C₁₀H₉Mo₂N₃O₈ (space group P1̄, #2)
functional: r²SCAN+rVV10
energy above hull (E_hull): 199 meV atom⁻¹
cohesion energy: 5.26 eV atom⁻¹
ρ_calc: 2.43 g/cc